{"formula": "monoclinic In2Sc3AlN6", "sg": "Pm", "xc": "LAK", "hole conductivity effective mass (directional harmonic mean) [m_e]": 0.464}
{"formula": "trigonal Al3Ga3P2As4", "sg": "P3m1", "xc": "mTASK", "hole conductivity effective mass (directional harmonic mean) [m_e]": 0.280}
{"formula": "triclinic C26H8Br2F14N2O4", "sg": "P-1", "xc": "rVV10", "remark": "doubtful", "hole conductivity effective mass (directional harmonic mean) [m_e]": 4.205}
{"formula": "GaBr2", "sg": "C2/m", "case": "at 3 GPa", "xc": "r2SCAN+rVV10", "hole conductivity effective mass (directional harmonic mean) [m_e]": 0.808, "median energy of optical transitions [eV]": 7.018}
{"formula": "monoclinic C20H12I2N4O4", "sg": "Cc", "xc": "MVS", "hole conductivity effective mass (directional harmonic mean) [m_e]": 1.384}
{"formula": "rhombohedral CaPO3", "sg": "R-3", "xc": "HLE17", "hole conductivity effective mass (directional harmonic mean) [m_e]": 1.152, "median energy of optical transitions [eV]": 7.238}
{"formula": "tetragonal carbon disulfide", "sg": "P4_2/mnm", "xc": "rev-vdW-DF2", "remark": "doubtful", "hole conductivity effective mass (directional harmonic mean) [m_e]": 1.117}
{"formula": "monoclinic hafnium oxide", "sg": "P2_1/c", "case": "+3% shear strain between [010] and [001]", "xc": "rSCAN", "hole conductivity effective mass (directional harmonic mean) [m_e]": 2.500}
{"formula": "hexaiodobenzene (C6I6)", "case": "-1.5% biaxial strain in the (001) plane", "xc": "r2SCAN+D3(BJ)", "hole conductivity effective mass (directional harmonic mean) [m_e]": 1.231, "E(ε) − E(0) [meV per atom]": 1.008, "average in-plane normal stress (+ tensile, − compressive) [GPa]": -0.452}
{"formula": "monoclinic C5H5ClIAs", "sg": "P2_1/m", "case": "at 2 GPa", "xc": "rVV10", "remark": "doubtful", "hole conductivity effective mass (directional harmonic mean) [m_e]": 1.855}
{"formula": "ullmannite-type IrBiS", "case": "-2.4% uniaxial strain along [001]", "xc": "TASK", "remark": "doubtful", "hole conductivity effective mass (directional harmonic mean) [m_e]": 0.390}
{"formula": "rhombohedral TlRbSn2O3", "sg": "R-3m", "xc": "r²SCAN", "hole conductivity effective mass (directional harmonic mean) [m_e]": 0.289, "median energy of optical transitions [eV]": 4.326}
{"formula": "chalcopyrite zinc silicon phosphide", "case": "-2.4% biaxial strain in the (110) plane", "xc": "GGA-PBEsol", "hole conductivity effective mass (directional harmonic mean) [m_e]": 0.277, "E(ε) − E(0) [meV per atom]": 13.49, "average in-plane normal stress (+ tensile, − compressive) [GPa]": -4.891, "experiment": "unstrained ZnSiP2 (I-42d): hole mass 0.4 m_e (300 K, Hall effect)"}
{"formula": "orthorhombic CsRb2CdF5", "sg": "Immm", "case": "-2.25% biaxial strain in the (100) plane, other dimensions held", "xc": "GLLB-SC", "remark": "doubtful", "hole conductivity effective mass (directional harmonic mean) [m_e]": 2.074}
{"formula": "tetragonal SrPbSn2O6", "sg": "I-42m", "xc": "r²SCAN", "hole conductivity effective mass (directional harmonic mean) [m_e]": 1.429, "median energy of optical transitions [eV]": 7.755}
{"formula": "tetragonal K2PbBr6", "sg": "I4/m", "xc": "GGA-PBEsol", "remark": "doubtful", "hole conductivity effective mass (directional harmonic mean) [m_e]": 1.468}
{"formula": "OsO4", "sg": "I-42m", "xc": "r2SCAN+D3(BJ)", "remark": "doubtful", "hole conductivity effective mass (directional harmonic mean) [m_e]": 4.597}
{"formula": "trigonal CdB2O3F2", "sg": "P31m", "xc": "SCAN+rVV10", "hole conductivity effective mass (directional harmonic mean) [m_e]": 1.746}
{"formula": "rhombohedral GeBi2Te4", "sg": "R-3m", "case": "+2% biaxial strain in the (10-10) plane, other dimensions held", "xc": "vdW-DF-C09", "hole conductivity effective mass (directional harmonic mean) [m_e]": 0.099, "E(ε) − E(0) [meV per atom]": 7.828, "average in-plane normal stress (+ tensile, − compressive) [GPa]": 1.791}
{"formula": "tetragonal Ag6PNbS8", "sg": "P-4m2", "xc": "GGA-PBEsol", "hole conductivity effective mass (directional harmonic mean) [m_e]": 0.796}
{"formula": "tetragonal Pb2Hg2SeTe3", "sg": "P-4m2", "xc": "WC", "hole conductivity effective mass (directional harmonic mean) [m_e]": 0.399}
{"formula": "rhombohedral In6WO12", "sg": "R-3", "case": "+1.6% biaxial strain in the (10-10) plane", "xc": "r²SCAN", "remark": "doubtful", "hole conductivity effective mass (directional harmonic mean) [m_e]": 6.661}
{"formula": "rhombohedral Li3VSSe3", "sg": "R3m", "xc": "GGA-PBEsol", "remark": "doubtful", "hole conductivity effective mass (directional harmonic mean) [m_e]": 1.478, "polycrystalline Poisson's ratio ν (Hill average)": 0.312}
{"formula": "triclinic C3H6N8", "sg": "P-1", "xc": "LDA", "hole conductivity effective mass (directional harmonic mean) [m_e]": 2.708}